Task: estimate the r2SCAN result for Sc7CuO12 (space group R3) (remark: the magnetic order is undecided).
Answer: magnetic moment per atom 0.10 μB/atom

Q: What does r2SCAN give for coesite (silicon(IV) oxide)?
A: The donor level depth EC − ED (hydrogenic model) is 328.14 meV, the donor Bohr radius is 4.5 Å and the static dielectric constant for point-charge screening is 5.1.

Q: What does r2SCAN give for NbKB2O6 (space group Cmc2_1)?
A: The enthalpy of formation is -2.63 eV atom⁻¹.

Q: What does r2SCAN give for a neutral N vacancy in MoZrN2 (space group Pnma)?
A: The net moment change per monovacancy (ΔM_vac) is 0.00 Bohr magnetons.

Q: What does derived from HSE06, and from the study of self-trapping (r2SCAN+rVV10, with the carrier's self-interaction removed), with any spin-orbit correction give for AlMg2AgSe4 (space group I-42m)?
A: The theoretical energy gap, corrected for any spin-orbit coupling, minus the depth of the self-trapped hole (STH) state measured from the VBM is 2.41 eV.

Q: What does r2SCAN+U give for Mo7Ta16CrO48 (space group P-1)?
A: The bulk elastic modulus is 180 GPa.

Task: estimate the r2SCAN result for Re2B3 (space group R-3m).
Answer: enthalpy of formation -0.28 eV atom⁻¹

Q: What does r2SCAN give for InSiO6As (space group C2)?
A: The theoretical band gap is 3.64 eV.

Q: What does r2SCAN give for the (210) surface of SnGe3 (space group P-4m2)?
A: The surface energy σ is 0.97 J m⁻².

Task: estimate the r2SCAN+rVV10 result for the (10-14) surface of BaGe(BO3)2 (space group R-3).
Answer: E_vac − E_VBM (semilocal DFT) 6.95 eV and semilocal EA 1.98 eV

Q: What does r2SCAN+rVV10 give for a neutral Bi vacancy in Bi2S3 (bismuth sulphide) (space group R-3m)?
A: The net moment change per monovacancy (ΔM_vac) is 1 Bohr magnetons.

Task: estimate the r2SCAN result for NaAlSe2 (space group Cc).
Answer: donor level depth EC − ED (hydrogenic model) 33.39 meV, donor Bohr radius 19.2 Å and static dielectric constant for point-charge screening 11.5